r2SCAN+rVV10 gives the reaction Hf(NEtMe)4 → C12H31HfN4* + H* (by C-H scission; Hf(NEtMe)4 = tetrakis(ethylmethylamido)hafnium) at a full inhibitor layer of (dimethylamino)trimethylsilane (bound by SiMe3(NMe2) → SiC5H14N* + ½ H2; 1.9 per nm²) on bare Ru(0001) (1.57 nm² cell) (remark: an unconfirmed saddle; the inhibitors move aside, over an unknown barrier) a qB(reacting C, TS) from Bader charge analysis of -0.18 e and a qB(reacting H, TS) from Bader charge analysis of -0.04 e.